rhombohedral YRbSe2 (R3m, #160) by SCAN0 → calculated minimum direct band gap 4.505 eV
tetragonal Sb3Al2N5 (I-4m2, #119), same cell size and shape as In3Al2N5 by AM05 → N(E) within ~0.2 eV of EF 0.379 states/eV per atom
CsHI2 (C2/c) by r²SCAN+rVV10 → a 11.84 Å, b lattice parameter 6.147 Å, lattice parameter c 11.23 Å, volumetric mass density 3.579 g/cm³, mean nearest-neighbour (NN) spacing 2.276 Å, conventional unit cell angle β 118.3 deg
cesium silver bismuth chloride double perovskite by DFT-PBEsol → electron band mass 0.37 m0
c-zirconium(IV) nitride (I-43d, #220), (110) plane strained biaxially by +1%, remaining dimensions unchanged by hybrid DFT (HSE06) → calculated minimum direct band gap 1.548 eV, E(ε) − E(0) 3.234 meV atom⁻¹, mean in-plane stress (negative in compression) 4.463 GPa [experimental value: unstrained Zr3N4 (cubic (c-Zr3N4), I-43d): band gap = 1.6 eV]
monoclinic Hg3Cd3Se2Te4 (Cm, #8) by PET-MAD-S 1.6 (machine-learned potential) → lowest zone-center optical phonon frequency (negative if imaginary) 17.78 cm-1
orthorhombic MoBiN3 (Cmcm, #63), biaxially strained by -3% in the (001) plane by HISS → calculated minimum direct band gap 2.326 eV, E(ε) − E(0) 20.20 meV atom⁻¹, mean in-plane stress (negative in compression) -8.335 GPa
tetragonal SnRb2Cl4Br2 (I4/mmm, #139) by RS-DDH → calculated minimum direct band gap 4.584 eV